W monomer on a monolayer of Zn strained pseudomorphically to Cu(100)
functional: transition-state theory on RPBE with r2SCAN+rVV10's prefactor
remark: not checked against measurements; the adatom is metastable, as it's lower once it enters or rearranges the surface; functionals disagree on its spin; the added element's arrangement is assumed; the prefactor is assumed, and may be tenfold off; only a scale, as the barrier is under 3 kT
rate per path of exchange with a surface atom (25 °C): 2.9e+11 s⁻¹
rate per path of exchange with a surface atom (100 °C): 4.3e+11 s⁻¹
rate per path of exchange with a surface atom (250 °C): 6.8e+11 s⁻¹
rate per path of exchange with a surface atom (400 °C): 8.7e+11 s⁻¹

lone W adatom on an Sn-doped W(110) surface (1/4 of top-layer sites substituted)
functional: transition-state theory on r2SCAN+rVV10
remark: not checked against measurements; the added element's arrangement is assumed; the prefactor is assumed, and may be tenfold off
rate per path of exchange with a surface atom (25 °C): 1.7e-22 s⁻¹
rate per path of exchange with a surface atom (100 °C): 1.2e-15 s⁻¹
rate per path of exchange with a surface atom (250 °C): 7.9e-08 s⁻¹
rate per path of exchange with a surface atom (400 °C): 0.0017 s⁻¹